r2SCAN on r2SCAN+rVV10 geometries gives a Si atom (in Cl5Si2; bonded to 2 Cl and Si, and to Co of the surface) of reacted Si2Cl6 (split into Cl5Si2 (on Co) and Cl (on Co and Si)) on uncovered (111) face of CoSi₂ with a terminal silicon–cobalt–silicon trilayer (coverage 0.91 per nm²) (remark: other products may be lower) a Bader effective charge of silicon in the ground state of 1.52 e, a QTAIM charge of Si in the presence of the core hole, including the hole's charge of 0.58 e and a number of electrons gained by the adsorbate on core-hole formation from Bader analysis, which overestimates the charge transfer of 0.95.
HSE06-D3//r2SCAN+rVV10 gives GaMe3 adsorbed on bare monoclinic HfO2(001) (coverage 0.95 per nm², intact) (remark: not checked against measurements; the surface is metastable, as it has a lower form) an adsorption energy, defined as E(adsorbate/surface) − E(surface) − E(free adsorbate) of -1.72 eV.
DD-PBE0 on HSE06 geometries gives Zr at the Si position complexed with a native O interstitial in α-quartz silicon(IV) oxide (charge +2, spin 1, about C1 symmetry, nucleus: Si with 4 O at 1.56 to 1.91 Å, 2.76 Å from the atom with the most spin) a net unpaired spin inside the atomic Voronoi polyhedron of 0.020 electrons.
HSE06 on r2SCAN geometries gives Br substituting for S at the I2 intrinsic stacking fault on (0001) in cadmium monosulfide (CdS) in P6₃mc (charge +1) (remark: not checked against measurements) a dopant segregation energy at the site closest to the fault plane, taken from the side of the polar fault with the lower dopant energy, negative values meaning segregation is favored of 0.020 eV and a dopant segregation energy at the most favorable site near the fault, taken from the side of the polar fault with the lower dopant energy, negative values meaning segregation is favored of 0.000 eV.
HSE06 (partly with r2SCAN force constants) + T-matrix and Boltzmann transport gives Hf on In's site in ZnInGaO4 in R3m (ordered model, charge +1, no free-carrier scattering, 1e20 defects/cm³, averaged over directions) (remark: the same calculation in r2SCAN missed its lab check on dopants that give free carriers; the defect's scattering is probably a little low; the real, disordered material conducts heat much less well) a lattice thermal conductivity at room temperature with a boundary scattering length of 20 nm of 5.45 W/(m·K), a lattice thermal conductivity at room temperature with a boundary scattering length of 100 nm of 9.56 W/(m·K) and a lattice thermal conductivity at room temperature with a boundary scattering length of 1000 nm of 16.1 W/(m·K).
RPA+rSE@PBEsol//r2SCAN+rVV10 predicts that aniline adsorbed on hydroxylated anatase TiO2(001), with 4.7 terminal OH per nm² (coverage 0.78 per nm², intact) (remark: not checked against measurements; the real surface's reconstruction is left out) has an adsorption energy, defined as E(adsorbate/surface) − E(surface) − E(free adsorbate) of -1.13 eV.
PBEsol Born charges predicts that the cell's unreacted Si-H bonds (7, held in place) around the step Si-H* + MoO2Cl2 → Si-MoO2Cl* + HCl on Si(110):H with one H on every atop site (1.3 nm² cell) (remark: not checked against measurements; rough, from few k-points) has a total IR intensity of their stretching modes before the reaction step (electric field normal to the surface) of 56 km/mol.
rev-vdW-DF2 predicts that the reaction Ru(PhEt)(chd)* → Ru(chd)* + PhEt* on Ru(0001) precovered with 1.3 PhEt per nm² (1.59 nm² cell, PhEt: ethylbenzene, chd: 1,3-cyclohexadiene) (remark: this method missed its lab check on clean surfaces' barriers; the saddle is mainly another motion than the bond's breaking) has an activation barrier relative to the adsorbed reactant of 1.06 eV.